C_O-H complex near the a-Al2O3/a-InGa3Zn2O8 interface, within non-crystalline InGa3Zn2O8, 1.8 Å from interface no. 1 by r2SCAN (remark: one site in one model; a metastable level in HSE06; the glass itself may hold the carrier; the passivant doesn't stay bonded at the defect; includes a wider rearrangement of the stack; an unsure charge correction; its depth differs with its charge; the same calculation in HSE06 missed its lab check) → defect level (+4/+3) above E_V of a-InGa3Zn2O8 1.20 eV